First-principles data

According to PBEsol, Hf2CN (R-3m) has a (ρλ)_ab of 10.09 10⁻¹⁶ Ω m² and an out-of-plane (c-axis) ρλ product of 10.49 10⁻¹⁶ Ω m². According to LDA, hexagonal close-packed silver (at p = 4.5 GPa) has a (ρλ)_ab of 7.621 10⁻¹⁶ Ω m² and an out-of-plane (c-axis) ρλ product of 8.305 10⁻¹⁶ Ω m². At the PBEsol level, CdI2-type palladium ditelluride shows a (ρλ)_ab of 12.52 10⁻¹⁶ Ω m² and an out-of-plane (c-axis) ρλ product of 13.54 10⁻¹⁶ Ω m². At the r2SCAN level, AuGa2 (Fm-3m) (-1.5% uniaxial strain along [001]) shows a (ρλ)_ab of 10.42 10⁻¹⁶ Ω m², an out-of-plane (c-axis) ρλ product of 11.23 10⁻¹⁶ Ω m², a strain energy E<sub>s</sub> of 0.573 meV per atom and a σ (uniaxial, tension positive) of -0.725 GPa.